We ran rSCAN on In₂AsSb (space group Cm) (remark: doubtful: it includes the strain energy of another functional's geometry) and found that its ΔHf is -0.30 eV atom⁻¹.

We ran DFT-HSE06 on B₃Al₂P₄As (space group R3m) (remark: doubtful: it includes the strain energy of another functional's geometry) and found that its ΔHf is -0.23 eV atom⁻¹.

We ran r2SCAN+SOC on Sr₂AgAu₄Sb₃ (strontium silver gold antimonide) (space group P4̄m2) and found that its ΔHf is -0.58 eV atom⁻¹.

We ran DFT-PBEsol on PrTeF (space group P4/nmm) and found that its ΔHf is -2.55 eV atom⁻¹.